DFT results

Calculations on Ti6V2CN3 in Cm with r²SCAN yield an a of 9.678 Å, a b of 4.044 Å, a c of 8.371 Å and an interaxial angle β in the conventional cell of 115.6 deg. With TASK, we obtain for a neutral Sr vacancy in SrPd3Au2 in P6/mmm (36-atom cell) a DOS within ~0.4 eV of EF of 0.565 states/eV per atom. Calculations on O substituting for F in RhF3 in Fd-3m (1 in 24) with GGA-PBEsol yield a net spin magnetization integrated over the cell of 1 Bohr magnetons and a maximum local spin moment of 0.352 Bohr magnetons. Calculations on a Hg substitutional on Cd (HgCd) in CdPdPt2O6 in Cmmm (1 in 4) with HSE03 yield a theoretical largest energy gap near the Fermi level of 1.694 eV and a theoretical energy gap between occupied and unoccupied states of 1.694 eV. Calculations on Zn substituting for Pd (site 3 of 3) in vysotskite (PdS) in P42/m (1 in 16) with GGA-PBEsol yield a theoretical energy gap between occupied and unoccupied states of 0.139 eV. Calculations on Bi substituting for Se in Pb2SeTe in Pmm2 (1 in 8) with r²SCAN yield an a of 4.507 Å, a b of 6.387 Å, a c of 4.579 Å, an average distance from the dopant site to its 6 nearest neighbors of 3.286 Å and a volumetric strain based on volume per atom of 0.569 %. With r²SCAN, we obtain for a neutral missing Pt atom (VPt) (next to 2 Mo, 6 Ni and 4 Pt) in MoPt6Ni5 in Cmmm (36-atom cell, from the pure elements) an E_f of 1.6 eV. Calculations on the (10-10) surface of ScNb2B6 in P6/mmm (13.9 Å film) with LDA yield a theoretical energy band gap of 0.0 eV. With DD-RSH-CAM, we obtain for Zn substituting for Bi in Ba2BiTaO6 in R-3 (1 in 4) a theoretical energy gap between occupied and unoccupied states of 0.000 eV. Calculations on CuFeCoSnGe in Pmma with AM05 (remark: doubtful: it includes the strain energy of another functional's geometry) yield a formation enthalpy of -0.1 eV atom⁻¹. With HSE, we obtain for a neutral missing S atom (VS) (next to 3 Sc and 3 Zr) in Sc2ZrS3 in P6_3/mmc (36-atom cell, from the pure elements) (remark: doubtful: it includes the strain energy of another functional's geometry) an E_f of 3.7 eV. Calculations on a C substitutional on O (C_O) (next to 2 V) in HfV2O7 in Pa-3 (1 in 28) with HSE yield an energy of substitution of 7.6 eV. Calculations on Hg substituting for In in LiInPb2O6 in R3 (1 in 4) with GGA-PBEsol yield a net spin magnetization integrated over the cell of 1.074 Bohr magnetons and a maximum local spin moment of 0.192 Bohr magnetons. With mBEEF, we obtain for Sb substituting for Sn (site 1 of 3) in LaV6Sn6 in P6/mmm (1 in 18) a DOS within ~0.4 eV of EF of 0.609 states/eV per atom. With BEEF-vdW, we obtain for the Sc4C2F(11-20) surface in R-3m (8.2 Å film) an E_vac − EF of 3.2 eV. Calculations on the HT-TiPtGe(010) surface in Pnma (3.9 Å film) with GGA-PBEsol yield an E_vac − EF of 4.5 eV.